Computed values

binary-encounter-Bethe (BEB) theory on G0W0 levels//ωB97X-D3(BJ) gives gaseous Hf(GeH3)Cl3 (name: trichloro(germyl)hafnium) (remark: not checked against measurements) an electron-impact ionization rate constant (Maxwellian EEDF, T_e = 2 eV) of 4.4e-16 m³/s, an electron-impact ionization rate constant (Maxwellian EEDF, T_e = 3 eV) of 4e-15 m³/s, an electron-impact ionization rate constant (Maxwellian EEDF, T_e = 5 eV) of 2.8e-14 m³/s and an electron-impact ionization rate constant (Maxwellian EEDF, T_e = 10 eV) of 1.4e-13 m³/s.

r2SCAN ΔSCF on r2SCAN+rVV10 geometries predicts that a Cl atom (bonded to Hf; Cl-Hf 2.40 Å; one of 2 alike) of intact adsorbed HfCl4 on amorphous SiO₂ surface with OSiMe3 and OH densities of 2.1 and 2.1 nm⁻², respectively (surface coverage 0.69 nm⁻²) (remark: its lab check passed, but had no case like this; one small patch, and a learned potential made the glass; the surface is metastable, as it has a lower form) has a Cl 2p3/2 binding energy (referenced to the vacuum level of the adsorbate-free surface, calibrated to one measured line) of 203.14 eV.

PBEsol ΔSCF on r2SCAN+rVV10 geometries predicts that a C atom (in a molecule with no bond to the surface; bonded to 3 H and C; one of 2 alike) of intact adsorbed SiMe3(NEt2) on amorphous Al2O3 with 7.2 OH per nm² (coverage 0.90 per nm²) (remark: its lab check passed, but had no case like this; one small patch, and a learned potential made the glass; the surface is metastable, as it has a lower form) has a C 1s binding energy (referenced to the vacuum level of the adsorbate-free surface, calibrated to one measured line) of 289.76 eV.

G0W0@ωB97X-D3(BJ)//ωB97X-D3(BJ) predicts that gaseous BCl2(iPr-amd) (name: dichloro(N,N'-diisopropylacetamidinato)borane) (remark: not checked against measurements) has a binding energy of occupied level 20, counted from the highest, with levels of like energy grouped of 20.9 eV, a binding energy of occupied level 21, counted from the highest, with levels of like energy grouped of 22.5 eV, a binding energy of occupied level 22, counted from the highest, with levels of like energy grouped of 23.8 eV, a binding energy of occupied level 23, counted from the highest, with levels of like energy grouped of 24.0 eV, a binding energy of occupied level 24, counted from the highest, with levels of like energy grouped of 24.5 eV and a binding energy of occupied level 25, counted from the highest, with levels of like energy grouped of 24.7 eV.

r2SCAN meta-GGA gives Hᵢ-C_O in ordered Hf₀.₅Zr₀.₅O₂ (space group Pc, #7) (O site, CN = 2 Hf + 1 Zr, ⟨d⟩ = 2.11 Å, M = 1 μB (q = 0) and 0 μB (q = -1), metastable geometry for q = -1) (remark: one charge is never the lowest (negative U); the host also self-traps holes; such values missed their lab check) an emission FWHM at 0 K for hole capture in charge state -1 of 0.47 eV.

PBEsol on r2SCAN geometries gives Au on N's site in Nb2N (space group P-31m) (the lowest of the inequivalent sites, rich limits set by the pure elements or spontaneous vacancies, ignoring other compounds) (remark: not checked against measurements) a dissolution energy of Au from bulk Au (Nb-rich) of 5.27 eV and a dissolution energy of Au from bulk Au (N-rich) of 8.48 eV.

DD-PBE0 on HSE06 geometries gives V_O-Cl_O in monoclinic ZrO₂ (space group P2₁/c, #14) (charge +2, spin 1/2, on the O site with 3 Zr at a mean 2.09 Å and the O site with 3 Zr at a mean 2.09 Å, about C1 symmetry, nucleus: Zr with 6 O at 2.03 to 2.29 Å and 1 Cl at 2.55 Å, 6.07 Å from the atom with the most spin) (remark: hardly checked against measurements for such a metal; the orbital term is left out, and may be large; the isotropic part lacks core polarization) an anisotropic component (A∥ − A_iso)/2 of the ⁹¹Zr hyperfine tensor of -1.61 MHz.

B3LYP-D4/C-PCM predicts that the reaction intermediate of H₂O₂-driven oxidation of the Si-Si bond of Si(OH)₃-SiH₂SiH₃, a molecular cluster model of silicon, in water (3 further explicit waters, etchant at 1 mol/L, multistep oxidation; at this point: adduct) has a Si–Si distance to the leaving group of 2.371 Å.

PBEsol on r2SCAN geometries predicts that vacancy-assisted Pt migration in TiTaN₂ (space group I4₁/amd, #141) (ordered compound, not a random alloy, X_N–V_N pair (X = migrating atom)) (remark: not checked against measurements) has a binding energy of the solute–vacancy pair (positive values mean binding) of 0.69 eV.

transition-state theory on rev-vdW-DF2//r2SCAN+rVV10 gives the reaction AsH3(g) → AsH2* + H* (dissociative adsorption; AsH2 goes to the In atom and H to the Sb atom) at two bonded surface atoms (bare In and bare Sb) on bare InSb(110) surface (lateral cell area of 1.80 nm²) (remark: r2SCAN+rVV10 missed its lab check on barriers) a log10 of the reaction rate per free site in s⁻¹ from the gas at 1 Torr and 300 °C of -3.0, a log10 of the reaction rate per free site in s⁻¹ from the gas at 1 Torr and 400 °C of -2.1, a log10 of the reaction rate per free site in s⁻¹ from the gas at 1 Torr and 500 °C of -1.4, a log10[k(300 °C)/s⁻¹], starting from the adsorbed state of 3.3, a log10[k(400 °C)/s⁻¹], starting from the adsorbed state of 4.7 and a log10[k(500 °C)/s⁻¹], starting from the adsorbed state of 5.6.

HSE06 on r2SCAN geometries predicts that an O atom (bonded to 2 Ga and 2 Zn; 2.65 Å from the defect) at interstitial H (charge -1; as H on metal; nearest metals Ga at 1.6 Å, Zn at 1.9 Å, Ga at 3.0 Å, Ga at 3.3 Å and Ga at 3.6 Å) in gallium zinc oxide (amorphous, 2 Ga per 1 Zn) (remark: such values missed their lab check; a learned potential made the glass; usually not the lowest form at this charge; includes a lasting rearrangement of the glass; the sign means little, as η is near 1) has a ¹⁷O C_Q of -1.83 MHz.

r2SCAN on r2SCAN+rVV10 geometries gives a C atom (in C5H14NOSn; bonded to 3 H and C; one of 2 alike) of the adsorbed product of the step O-Sn(iPr)(NMe2)2* + H2O → O-Sn(iPr)(NMe2)(OH)* + HNMe2 (earlier: Sn(iPr)(NMe2)3 binds at O-H and loses NMe2 as HNMe2) on hydroxylated w-ZnO(0001) with a bridging OH coverage of 5.6 nm⁻² (surface coverage 0.92 nm⁻²) (remark: the slab has an unscreened polarization field; the product may have lower forms) a net Bader charge of the carbon atom in the ground state of -0.03 e, a Bader atomic charge q(C) in the core-hole final state, hole charge counted of -1.10 e, an adsorbate's uptake of Bader electrons in response to core ionisation (overstates the charge transfer) of 0.17 and a CLS_max − CLS_min for C 1s over like atoms (initial state) of 0.09 eV.

LAK on r2SCAN geometries gives a Ga atom (bonded to 4 O at 1.82 to 1.95 Å) in amorphous In-Ga-Zn oxide (In:Ga:Zn = 1:4:1) (defect-free, quenched sample 7) (remark: such values missed their lab check; a learned potential made the glass) a ⁷¹Ga quadrupolar coupling constant C_Q of -17.0 MHz.

transition-state theory on r2SCAN+rVV10 gives a single F adatom on bare rutile TiO2(110) (remark: this method missed its lab check on barriers; it may desorb before it hops; the search for paths was incomplete; a saddle lies slightly off the traced path; may depend on the cell and k-mesh; depends on the slab's thickness) a Γ_hop per path in the second easiest direction at 25 °C of 6.7e-40 s⁻¹, a Γ_hop per path in the second easiest direction at 100 °C of 1.8e-29 s⁻¹, a Γ_hop per path in the second easiest direction at 250 °C of 1.4e-17 s⁻¹ and a Γ_hop per path in the second easiest direction at 400 °C of 5.7e-11 s⁻¹.

PBEsol + non-self-consistent spin-orbit coupling on rescaled r2SCAN geometries predicts that a free-standing 1.3 nm diameter [100] nanowire of HfSi2 (space group Cmcm) (30 atoms per repeat, as Hf10Si20, 300 K, current along the wire) (remark: not checked against measurements; partly reconstructed from the ideal cut) has a G_ball (ΔE_F = -0.2 eV) of 3.58 G₀, a G_ball (ΔE_F = -0.1 eV) of 2.44 G₀, a G_ball (ΔE_F = +0.1 eV) of 5.52 G₀ and a G_ball (ΔE_F = +0.2 eV) of 5.76 G₀.

r2SCAN+rVV10 gives the reaction NH3(g) → NH2* + H* (dissociative adsorption; NH2 goes to the In atom and H to the P atom) at two bonded surface atoms (bare In and bare P) on clean (110) surface of InP (lateral cell size 1.47 nm²) (remark: this method missed its lab check on barriers) an activation energy from the adsorbed state of 2.01 eV, a transition-state energy relative to the separated reactants of 0.74 eV and a barrier ΔE‡ to the back reaction of 0.23 eV.